DFT results

TiSiS4 (I-4, No. 82) / r²SCAN+D4 / crystallographic density D_x: 2.40 g/cc / E_compound − E_competing phases: 153 meV atom⁻¹
Rb2SnO3 (Cmcm) / r2SCAN meta-GGA (remark: without LO-TO splitting) / ω_max(Γ): 684 cm-1
Ba2LaAg5S6 (C2/m, No. 12) / r2SCAN meta-GGA / net magnetization: 0.00 μ_B/atom
In3AlSe6 (P1, No. 1) / r²SCAN+rVV10 / volume: 27.6 Å^3/atom